Calculated properties

| compound | method | remark | density (d) [g/cm³] | elastic modulus (E) [GPa] | mean coordination number (MCN) | mean bond length [Å] | per-atom formation energy [eV per atom] |
|---|---|---|---|---|---|---|---|
| a-Ga–In–Se (25 at.% Ga, 15 at.% In and 60 at.% Se) | r²SCAN+rVV10 | a learned potential made the glass | 5.097 | 38.5 | 3.37 | 2.539 | -0.600 |